Simulation summary

the (110) tetragonal intermetallic BaY4In5 surface (P4/mmm) (d_slab = 10.7 Å) was studied in DFT-PBEsol, where its density of states within about 0.2 eV of the Fermi level equals 0.712 states/eV per atom.
the (10-10) hexagonal intermetallic HfPtAl surface (P-62m) (d_slab = 12.3 Å) was studied in DFT-PBEsol, where its density of states within about 0.2 eV of the Fermi level equals 0.560 states/eV per atom.
A (010) slab of Sc6SiSe5 (around 12 Å thick, {110} surface in the parent cubic setting, substitutional Al on the outermost Sc sites) was studied in DFT (LDA), where its density of states within about 0.2 eV of the Fermi level equals 0.336 states/eV per atom.
The (100) surface of UPb2 (Cmmm) (4.5 Å film) was studied in DFT-PBEsol, where its density of states within about 0.2 eV of the Fermi level equals 1.674 states/eV per atom and its spin polarisation near the Fermi level equals 30.89 %.
Within DFT-PBEsol, a (110) film of YMnAu4 (about 8 Å thick, with Pd for the outermost Au) is found to have a density of states within about 0.2 eV of the Fermi level of 0.493 states/eV per atom, a spin polarisation near the Fermi level of -14.54 % and a largest spin moment on one atom of 4.153 μB.
monoclinic yttrium aluminum chloride Y4AlCl5 (C2/m) was studied in r2SCAN+D3(BJ)-ATM, where its density of states within about 0.2 eV of the Fermi level equals 0.334 states/eV per atom.
Mg2Y3Sc (P4/mmm) was studied in HLE17, where its density of states within about 0.2 eV of the Fermi level equals 1.625 states/eV per atom.
the (11-20) rhombohedral manganese zinc carbide Mn2ZnC surface (R3m) (d_slab = 5.6 Å) was studied in DFT-HSE06, where its density of states within about 0.2 eV of the Fermi level equals 0.282 states/eV per atom, its spin polarisation near the Fermi level equals 15.18 % and its largest spin moment on one atom equals 3.276 μB.
Within r2SCAN+rVV10, the (001) cubic nickel diantimonide surface (Pa-3) (d_slab = 9.3 Å) is found to have a density of states within about 0.2 eV of the Fermi level of 0.377 states/eV per atom.
A (010) slab of intermetallic Pd8AgZn2 (~10 Å thick, indexed on the ordered crystal's axes, outermost Pd replaced by Ni) was studied in DFT-HSE06, where its density of states within about 0.2 eV of the Fermi level equals 0.305 states/eV per atom, its spin polarisation near the Fermi level equals -7.78 % and its largest spin moment on one atom equals 0.988 μB.
Within optB88-vdW, the (001) orthorhombic nickel hafnium arsenide NiHfAs2 surface (Pnma) (d_slab = 6.5 Å) is found to have a density of states within about 0.2 eV of the Fermi level of 0.601 states/eV per atom.
tetragonal intermetallic Fe2PtPdNi2 (P4/mmm) was studied in DFT-r2SCAN, where its density of states within about 0.2 eV of the Fermi level equals 0.927 states/eV per atom, its spin polarisation near the Fermi level equals -65.32 % and its largest spin moment on one atom equals 3.179 μB.
the (10-10) hexagonal intermetallic Mg3Y3PdCu2 surface (P-62m) (d_slab = 19.2 Å) was studied in DFT-r2SCAN, where its density of states within about 0.2 eV of the Fermi level equals 0.922 states/eV per atom.
orthorhombic hafnium gold nitride HfAuN (Pmmn) was studied in DFT-PBEsol, where its density of states within about 0.2 eV of the Fermi level equals 0.148 states/eV per atom.
Within rMS-RPBEl, a (0001) slab of ytterbium aluminum germanide YbAl2Ge2 (~14 Å thick, outermost Al replaced by Ga) (remark: doubtful) is found to have a density of states within about 0.2 eV of the Fermi level of 0.100 states/eV per atom.
trigonal indium tin telluride InSn2Te3 (P-3m1) was studied in r2SCAN+SOC, where its density of states within about 0.2 eV of the Fermi level equals 0.351 states/eV per atom.
the (010) orthorhombic intermetallic Ru4Ni surface (Immm) (d_slab = 5.5 Å) was studied in optB86b-vdW, where its density of states within about 0.2 eV of the Fermi level equals 1.679 states/eV per atom.
Within DFT-PBEsol, tetragonal barium palladium germanide BaPdGe3 (I4mm) is found to have a density of states within about 0.2 eV of the Fermi level of 0.357 states/eV per atom.
Within DFT-r2SCAN, tetragonal titanium tantalum germanide Ti2TaGe2 (P4/mbm) is found to have a density of states within about 0.2 eV of the Fermi level of 0.413 states/eV per atom.
the (101) tetragonal intermetallic V3Cr2Ru surface (P4/mmm) (d_slab = 8.3 Å) was studied in r2SCAN+rVV10, where its density of states within about 0.2 eV of the Fermi level equals 0.811 states/eV per atom.
the (10-10) trigonal intermetallic Au3CuIn2Sn6 surface (P-3m1) (d_slab = 7.6 Å) was studied in DFT-HSE06, where its density of states within about 0.2 eV of the Fermi level equals 0.288 states/eV per atom.
Within DFT-HSE06, the (11-20) hexagonal intermetallic Mg4IrPtIn2 surface (P-6m2) (d_slab = 6.9 Å) (remark: doubtful) is found to have a density of states within about 0.2 eV of the Fermi level of 0.489 states/eV per atom.
the (110) cubic rhodium platinum germanide RhPtGe surface (F-43m) (d_slab = 4.1 Å) was studied in DFT-r2SCAN, where its density of states within about 0.2 eV of the Fermi level equals 0.983 states/eV per atom.
Within OFR2, rhombohedral intermetallic Ca4Pt3 (R-3m) is found to have a density of states within about 0.2 eV of the Fermi level of 0.359 states/eV per atom.